Computed values

Within r2SCANh, MgO$_6$Tb$_2$Ti (space group P2$_1$/c, monoclinic) (remark: 4f levels left out) is found to have a computed minimum direct band gap of 4.86 eV and a computed band gap including spin-orbit coupling of 4.71 eV.
Within HSE06+D3, OS$_2$Sb$_2$ (space group P-1, triclinic) is found to have a computed minimum direct band gap of 1.79 eV, a ρ of 5.20 g/cm^3 and an energy relative to competing phases of -3 meV per atom. Measurements on it find a density of 4.68 g/cm³ (kermesite).
Al2Mo3O12 (space group Pbcn) was studied in hybrid DFT (HSE06), where its computed minimum direct band gap equals 5.48 eV, its computed band gap including spin-orbit coupling equals 5.42 eV, its ρ equals 3.39 g/cm^3 and its energy relative to competing phases equals -56 meV per atom.
H$_6$Na$_2$O$_6$Zr (space group R-3, rhombohedral) was studied in hybrid DFT (HSE06), where its computed minimum direct band gap equals 6.70 eV and its computed band gap including spin-orbit coupling equals 6.63 eV.